When Co7Al in Fm-3m (+1.6% biaxial strain in the (001) plane) is calculated with PBEsol+SOC, the computed band gap is 0.0 eV. We ran DFT-HSE06 on Cl6MoV in R-3, no. 148 and found that its computed band gap is 1.7 eV.